Calculated properties

1. diffusion of the pair of substitutional S and a vacancy on Al sites along the coincidence interface of Al3Sc(111) with Si-terminated 3C-SiC(111), matched at 4:13 surface cells, rotated by 13.9°, SiC strained by 4.1% and 4.1%: RPBE (remark: the same calculation in r2SCAN missed its lab check; an idealized interface) point-defect segregation energy from bulk Al3Sc (negative if exothermic) -1.84 eV
2. (110) surface of AlAs, otherwise clean, reaction SH* → S* + H* (decomposition of an adsorbed fragment; the group's H moves to a surface As atom that is three or more bonds from its site, and its S atom bonds to a surface Al atom that is two bonds from its site) at two bonded surface atoms (Al-SH and As-H), 1.36 nm² surface cell: RPBE//r2SCAN+rVV10 (remark: r2SCAN+rVV10 missed its lab check on barriers; the products lie above the transition state; the saddle covers only part of the step) activation energy 0.56 eV
3. wurtzite GaN [P63mc], interstitial W, charge +2, spin 1, about Cs symmetry, nucleus: Ga with 3 N at 1.87 to 2.09 Å, 1 W at 2.38 Å and 5 Ga at 2.45 to 2.72 Å, part of the defect, 2.38 Å from the atom with the most spin: DD-PBE0 on HSE06 geometries ⁶⁹Ga nuclear quadrupole coupling eQV_zz/h -66.1 MHz, net unpaired spin inside the atomic Voronoi polyhedron 0.021 electrons
4. Co_4/α-cristobalite SiO2(101), Cl coverage 4.9 per nm², lowest-energy structure found, unreacted with the surface: r2SCAN+rVV10 (remark: this method missed its lab check; may include a change of the surface itself; a lower flat form between the capping groups may have been missed; a much lower form may have been missed; rests on an intact structure that is metastable against reacting with the surface; the flat form may be barely stable, or a saddle) average energy per atom needed to remove all atoms of the cluster from the surface to vacuum as free atoms 2.07 eV, fragmentation energy, N → 2 + 2 atoms, both fragments adsorbed 2.59 eV
5. amorphous mixed oxide of indium, gallium and zinc in the atomic proportions 1:2:1, Zn atom (bonded to 5 O; 2.80 Å from the defect) at interstitial H (charge +1; as a hydroxyl; nearest metals Ga at 2.4 Å, Ga at 2.8 Å, Ga at 2.8 Å, Zn at 2.8 Å and Ga at 2.9 Å): DFT-r2SCAN (remark: such values missed their lab check; a learned potential made the glass; includes a lasting rearrangement of the glass; the sign means little, as η is near 1) ⁶⁷Zn quadrupolar coupling constant C_Q 7.3 MHz, asymmetry parameter of the nuclear quadrupole interaction 0.92
6. O vacancy with 2 added H atoms near the amorphous HfO2/amorphous SiO2 interface, 5.5 Å into the a-HfO2 from interface 1: DFT-HSE06 (remark: one site in one model; the passivant doesn't stay bonded at the defect) net spin polarization N↑ − N↓ in charge state +4 0.00 μ_B
7. fluorine-terminated m-HfO2(-111) with a F surface density of 18.3 nm⁻², ligand transfer F* + AlCl2(CH3) → Cl* + AlFCl(CH3), which hands Cl to a top Hf atom (originally bonded to 5 F and 3 O), surface unit cell of 1.31 nm²: rev-vdW-DF2//r2SCAN+rVV10 (remark: not checked against measurements; the starting site has a lower form; the surface is metastable, as it has a lower form) energy of adsorption before the reaction step (negative if bound) -1.10 eV, overall reaction energy for the lowest-energy surface structure found, separated reactants to separated products 0.15 eV
8. gas-phase ligand exchange between B(CH2CH3)2(CH3) and Zn(C2H5)2 to form B(CH2CH3)3 and Zn(C2H5)(CH3): transition-state theory with Eckart tunneling on PBE0-D3(BJ)//ωB97X-D3(BJ) (remark: not checked against measurements) log10 k_HPL at 100 °C (k in cm³/molecule/s) -18.9, log10 k_HPL at 200 °C (k in cm³/molecule/s) -18.5, log10 k_HPL at 300 °C (k in cm³/molecule/s) -18.1, log10 k_HPL at 400 °C (k in cm³/molecule/s) -17.9
9. amorphous ternary oxide containing indium and zinc in a mole ratio of 1 to 5, O atom (neighbours Zn at 1.91 Å (which has 4 O), Zn at 1.92 Å (4 O), Zn at 2.12 Å (5 O), Zn at 2.14 Å (4 O); 2.78 Å from the defect) at an O vacancy with one H 2.1 Å away (charge 0; as H on metal; the missing O was bonded to 4 Zn; the metals nearest to the vacant site are Zn at 1.9 Å, Zn at 2.0 Å, Zn at 2.1 Å, Zn at 2.4 Å and Zn at 2.7 Å): LAK on r2SCAN geometries (remark: not checked against measurements; a learned potential made the glass; it may ionize in a larger cell; this form is never the stable one in HSE06) ¹⁷O isotropic hfcc -67.7 MHz, smallest-magnitude ¹⁷O A-tensor principal component -58.5 MHz, ¹⁷O hyperfine principal value (intermediate in magnitude) -58.6 MHz, largest-magnitude principal value of the ¹⁷O hyperfine tensor -86.0 MHz
10. Sb_Ga-doped α-Ga2O3 (R-3c) at 6.25% Ga-site occupancy (2.6×10^21 cm^-3), non-SOC calculation, ordered array of neutral impurities, host at its undoped r2SCAN lattice constants: DFT-r2SCAN (remark: not checked against measurements) mean energy of the Sb p level in the conduction band above the valence band edge 6.51 eV, bottom of the Sb p level in the conduction band (above the valence band edge) 6.07 eV, upper edge of the Sb p band in the conduction band, relative to the VBM 6.80 eV, occupation of the Sb p level in the conduction band 0.0 %, share on Sb of the Sb p level in the conduction band 39 %
11. bare α-Al2O3(1-102), etch step *OH + *OH → *O + H2O(g) (H2O forming from OH and a neighbouring OH; once the site has reacted with 2 HCl), 1.22 nm² cell: RPBE//r2SCAN+rVV10 (remark: not checked against measurements; a better way to the gas may need less; the initial surface may have a lower form) maximum energy increase from any state to any later state along the reaction path, counting desorption 2.76 eV
12. unterminated a-InGaZnO4 slab, etch step (*Br)(*O)2ZnBr → the surface without it + ZnBr2(g) (ZnBr2 leaving; once the site has reacted with 2 HBr), at the Zn that starts bonded to O at 1.92, O at 2.03, Br at 2.33 and Br at 2.63 Å, whose 1.92 Å bond breaks, whose 2.03 Å bond breaks, 1.16 nm² cell: r2SCAN+rVV10 (remark: one patch of a glass that a learned potential made; other bonds change too) vacuum-aligned highest occupied level of the product slab, free of gaseous products -6.86 eV, E_LUMO of the reacted slab (E_vac = 0, any gas product removed) -5.19 eV, change in outward dipole moment per cell after the reaction step and removal of any gaseous product, relative to the surface before the step -0.02 e Å
13. amorphous mixed oxide of indium, gallium and zinc in the atomic proportions 1:3:6, O atom (bonded to 2 Ga and 2 Zn; 3.73 Å from the defect) at an O vacancy (charge 0; the missing O was bonded to 1 In, 1 Ga and 2 Zn; nearest metals Zn at 1.6 Å, Zn at 1.7 Å, In at 2.2 Å, Ga at 2.4 Å and Zn at 2.8 Å): DFT-r2SCAN (remark: not checked against measurements; a learned potential made the glass; with the core hole its sign may differ) initial-state O 1s binding energy relative to the average for oxygen in the defect-free film 0.31 eV, O 1s binding energy shift in the initial-state approximation, relative to the same atom without the defect -0.18 eV
14. amorphous ternary oxide containing indium and gallium in a mole ratio of 1 to 5, O atom (bonded to 3 Ga; 3.76 Å from the defect) at interstitial H (charge -1; as a hydroxyl; nearest metals Ga at 2.6 Å, In at 2.7 Å, Ga at 2.8 Å, Ga at 2.9 Å and Ga at 3.2 Å): HSE06 on r2SCAN geometries (remark: such values missed their lab check; a learned potential made the glass; metals trap two of the electrons, and in HSE06 such forms are almost never as stable as charge +1; includes a lasting rearrangement of the glass; the sign means little, as η is near 1) C_Q(¹⁷O) 4.58 MHz
15. tetragonal SrTiO3 [I4/mcm], W on Ti's site, net spin 0 μB at charge +2 and 1 μB at charge +1: HSE06 + one-dimensional multiphonon theory (remark: depends on the cell's size; may include a distortion of the host itself; other routes probably dominate; such values missed their lab check badly, and real capture can be far faster) direct non-radiative multiphonon capture cross-section for electrons at room temperature, defect initially in charge state +2 8.5e-16 cm², direct non-radiative multiphonon capture cross-section for electrons at 150 K, defect initially in charge state +2 2.4e-16 cm², direct non-radiative multiphonon capture cross-section for electrons at 450 K, defect initially in charge state +2 1.8e-15 cm², direct multiphonon rate coefficient for electron capture at room temperature into the defect with initial charge q = +2 9.8e-09 cm³/s, E_a of the electron capture cross section around 300 K, defect initially in charge state +2 0.05 eV
16. amorphous mixed oxide of indium, gallium and zinc in the atomic proportions 2:1:2, Zn atom (bonded to 4 O; 2.92 Å from the defect) at an O vacancy (charge 0; the missing O was bonded to 2 In and 1 Zn; nearest metals In at 1.7 Å, In at 1.9 Å, Zn at 2.0 Å, Zn at 2.9 Å and Ga at 3.6 Å): DFT-r2SCAN (remark: such values missed their lab check; a learned potential made the glass) ⁶⁷Zn quadrupolar coupling constant C_Q 14.7 MHz, asymmetry parameter of the nuclear quadrupole interaction 0.76
17. clean Cu2O(111) slab, surface O atom (bonded to 3 Cu, and to Zn of the adsorbate; 0.3 Å below the adsorbate-free surface's top heavy atom) beside reacted ZnEt2 (split into C2H5Zn (on Cu and O) and C2H5O (with O from the slab, with no bond to the surface)), surface coverage 0.81 nm⁻²: r2SCAN ΔSCF on r2SCAN+rVV10 geometries (remark: its lab check passed, but had no case like this; another termination may be more stable; the surface is metastable, as it has a lower form; includes a rearrangement of the slab; other products may be lower) binding energy E_b of the oxygen 1s level with respect to the vacuum level of the surface without adsorbates (calibrated to one measured line) 535.52 eV, O 1s relative binding energy (substrate line set to zero) -0.21 eV, O 1s CLS in the initial-state approximation, relative to the substrate peak -0.28 eV, final-state (screening) contribution to the O 1s binding energy shift from the substrate line 0.07 eV
18. amorphous ternary oxide containing gallium and zinc in a mole ratio of 1 to 5, Zn atom (with a share of the trapped electrons; neighbours O at 2.01, 2.07 and 2.16 Å; nearest metal Zn at 2.44 Å; 1.72 Å from the defect) at an O vacancy (charge 0; the missing O was bonded to 4 Zn; nearest metals Zn at 1.5 Å, Zn at 1.7 Å, Zn at 2.4 Å, Zn at 2.9 Å and Zn at 3.0 Å): LAK ΔSCF on r2SCAN geometries (remark: not checked against measurements; a learned potential made the glass; includes a lasting rearrangement of the glass) Zn 2p XPS binding energy shift vs. the mean over Zn atoms in the defect-free film -0.40 eV
19. HCOOH* dissociation to HCO* + OH* on Mo(321) with 1.8 acac/nm² preadsorbed, 1.67 nm² cell, acac: acetylacetonate: harmonic transition-state theory on r2SCAN+rVV10//rev-vdW-DF2 (remark: the same calculation in rev-vdW-DF2 missed its lab check on clean surfaces' barriers; the layer has a lower arrangement that the search missed) log10 of the forward rate constant in s⁻¹ at 200 °C 9.9, log10 of the forward rate constant in s⁻¹ at 300 °C 10.4, log10 of the forward rate constant in s⁻¹ at 400 °C 10.8, log10 of the reverse rate constant in s⁻¹ at 300 °C, per site at unit coverages -7.5
20. first TS for hydrolysing the Al-P bond of the Al(OH)2(H2O)-PH2 cluster, a model of AlP, in acid with H3O⁺ in water, 3 further explicit waters, etchant at 1 mol/L, hydrolysis; at this point: 2 H transfers: B3LYP-D4/C-PCM internuclear distance of the scissile Al–P bond to the leaving group 2.384 Å, magnitude of the imaginary frequency ν‡ 1147 cm^-1
21. substitutional carbon (C_O) with additional hydrogen near the a-Al2O3/a-In3GaZn2O8 heterointerface, 2.3 Å into the a-In3GaZn2O8 from interface 1: DFT-r2SCAN (remark: one site in one model; one charge is only metastable; the glass itself may hold the carrier; the same calculation in HSE06 missed its lab check) 0/-1 trap level above the valence band edge of amorphous In3GaZn2O8 1.41 eV
22. the aqueous cleavage of the Si-Cl bond of Si(SiH3)3-Cl (a cluster model of silicon after a halogen's etch) by HF2⁻, 1 further explicit water, etchant at 1 mol/L, associative path: ωB97M-V/SMD//B3LYP-D4 (remark: this method missed its lab check; with so few waters the separated reactants lie too high, so the etchant seems too reactive) electronic energy change on forming the reactant complex from the isolated reactants -37.9 kJ mol⁻¹, electronic energy ΔE of the first TS (formation of the silicon-fluorine bond) with the isolated reactants as zero -42.2 kJ mol⁻¹, ΔE_el(separated reactants → intermediate adduct) -78.0 kJ mol⁻¹, relative electronic energy of the product complex (separated reactants set to zero) -85.3 kJ mol⁻¹
23. CH3OH adsorbed on the Rh(111) surface with 1.9 preadsorbed EtCp ligands per nm², 1.57 nm² surface supercell: RPBE//rev-vdW-DF2 (remark: the same calculation in rev-vdW-DF2 missed its lab check on clean surfaces; the clean surface's cell may differ in width; it binds differently on the clean surface) change in adsorption energy relative to the clean surface (positive = weaker binding) 0.05 eV
24. S at the symmetric [1-210] tilt grain boundary with (10-13) boundary plane in hcp Ru, 1 solute atom per 0.67 nm²: DFT-PBEsol (remark: only its sign in r2SCAN was checked against measurements) solute-induced change in the work of separation per solute atom in the Rice-Wang model, solute staying where cleavage leaves it (negative = embrittling) -2.34 eV